formula, symmetry, system, functional, remark, result, experimental value
Cd2SeTe, P3m1, "neutral Se vacancy (site 3 of 3), 36-atom cell", PBE, -, mean radial shift ⟨Δr⟩ of the defect's first neighbours (negative if inward) 0.022 angstrom; largest displacement of a host atom 0.859 angstrom, -
cobalt platinum silicide (Co2PtSi6), P-3m1, "(10-10) surface plane, 13.2 Å film", r2SCAN, -, workfunction 4.98 eV, -
rutile VO2, -, "(100) surface plane, 13.7 Å film", PBE, -, calculated band gap 0.00 eV, "bulk VO2 (phase not stated): band gap = 0.67 eV (semiconducting state, below transition)"
barium lead oxide (BaPbO3), Imma, -, LDA, -, ΔE_f -2.06 eV atom⁻¹, -
GeSe2, I-42d, "neutral Ge antisite on the Se site (Ge_{Se}), 24-atom cell", PBE, -, mean radial shift ⟨Δr⟩ of the defect's first neighbours (negative if inward) -0.226 angstrom; largest displacement of a host atom 0.703 angstrom, -
indium gallium nitride (InGaN2), C2/m, -, PET-OMat-S (machine-learned potential), -, B_0 173 GPa, -
TaW, Cmmm, "(010) surface, 11.5 Å film", WC, -, workfunction 4.87 eV, -
ScAlO3 perovskite, -, "(001) surface plane, 5.0 Å film", MACE-MPA-0 (machine-learned potential), -, surface energy 1.52 J/m^2, -
ZrSiTe, P4/nmm, "P substituting for Te (P_{Te}), 1 in 16", PBE+D3(BJ), -, ΔE_sub 0.21 eV, -
GeHf3Sn2N8, Pm, -, PBE, doubtful, ΔE_f -0.57 eV atom⁻¹, -
manganese bismuth telluride (MnBi2Te4), -, "Sn substituting for Bi (Sn_{Bi}) in a sheet, 12.5% Sn", r2SCAN, -, total spin moment m_s of the cell 19 Bohr magnetons; highest spin moment of any atom 4.374 Bohr magnetons, -
CaIn2, P63/mmc, "neutral Ca-on-In antisite, 36-atom cell", TPSS, -, density of states N(E) averaged over approximately E_F ± 0.4 eV 0.256 states/eV per atom, -
In3P2As, Imm2, "(100) surface, 4.2 Å film", r2SCAN, -, mean nearest-neighbour (NN) spacing 2.510 angstrom; extent of the slab's atomic coordinates along the surface normal 2.848 angstrom; shortest interatomic contact 2.488 angstrom, -
In2AlSb2As, P3m1, "neutral As-on-In antisite (next to 4 Sb), 24-atom cell, from the pure elements", SCAN, doubtful: it includes the strain energy of another functional's geometry, defect formation energy 1.32 eV, -
iron oxide (Fe2O3), R-3c, "(0001) surface plane, 8.8 Å film", rigid-ion Morse (force field), -, surface energy 3.66 J/m^2, "Fe2O3 (haematite, R-3c): mean surface energy = 1.357 J/m² (surface free energy in vacuo)"
Si2GeSn, P3m1, "neutral Si antisite on the Ge site (Si_{Ge}), 36-atom cell, from the pure elements", PBEsol, -, defect formation energy 0.04 eV, -
titanium nickel germanide (TiNiGe), Pnma, "(001) surface plane, 3.5 Å film", PBEsol, -, workfunction 3.89 eV, -
InSbTe3, R3m, "sheet, 1 layer", optB88-vdW, doubtful, EA 4.77 eV, -
rocksalt InN, -, "(110) surface plane, 11.5 Å film", PBEsol, -, mean nearest-neighbour (NN) spacing 2.268 angstrom; extent of the slab's atomic coordinates along the surface normal 9.787 angstrom; shortest interatomic contact 2.194 angstrom, -
MgAg, R-3m, "(10-10) surface, 6.0 Å film", PBE, doubtful: it includes the strain energy of another functional's geometry, surface energy 0.95 J/m^2, -
magnesium mercury iodide (MgHgI4), P21/m, "two-dimensional crystal, 2 layers", MS2, -, valence band maximum below the vacuum level 6.38 eV, -
cadmium zinc sulfide (CdZn2S3), I-4m2, "(100) surface plane, 7.9 Å film", PBEsol+D3(BJ), -, valence band maximum below the vacuum level 6.04 eV, -
gallium aluminum oxide (GaAl3O6), R3, "Pb substituting for Ga (Pb_{Ga}), 1 in 4", mBJ, -, total spin moment m_s of the cell 1 Bohr magnetons; highest spin moment of any atom 0.261 Bohr magnetons, -
tungsten molybdenum selenide (WMoSe4), C2/m, "two-dimensional crystal, 1 layer", r²SCAN+rVV10, -, directionally averaged hole effective mass (harmonic mean) 0.507 m₀, -
Ba3Sr3Pb2SO, I-42m, -, PBE, -, density 5.274 g cm⁻³; mean nearest-neighbour (NN) spacing 2.950 angstrom; lattice parameter a 7.968 angstrom; cell parameter along the c axis 22.56 angstrom; mean O–neighbor distance (6 nearest neighbors) 2.697 angstrom; mean S–neighbor distance (6 nearest neighbors) 2.941 angstrom, -
HfSSe, P3m1, -, r2SCAN, -, calculated minimum direct band gap 1.884 eV, -
indium gallium aluminum nitride (InGa4AlN6), Cm, "(010) surface plane, 9.8 Å film", r²SCAN+D3(BJ)-ATM, -, surface energy 2.01 J/m^2, -
TaW2CN2, Amm2, "(010) surface plane, 17.6 Å film", r²SCAN+rVV10, -, calculated band gap 0.00 eV, -
antifluorite Li2S, Fm-3m, "(111) surface, 9.9 Å film", LDA, -, calculated minimum direct band gap 3.500 eV, -
GeSb2Se4, R-3m, "(11-20) surface plane, 3.9 Å film", PBEsol, -, EA 4.05 eV, -
GeAlAsSe, P4/mmm, "(110) surface plane, 8.2 Å film", optB88-vdW, -, workfunction 4.19 eV, -
lithium chloride (LiCl), P3m1, "Se substituting for Cl (Se_{Cl}), 1 in 18", HSE06@PBE, -, calculated max. energy gap near E_F 3.534 eV; calculated energy gap between occupied and unoccupied states 1.767 eV; total spin moment m_s of the cell 1 Bohr magnetons; highest spin moment of any atom 0.347 Bohr magnetons, "undoped LiCl (Fm-3m): band gap = 9.5 eV (approximate, exciton absorption not clearly separated, optical absorption)"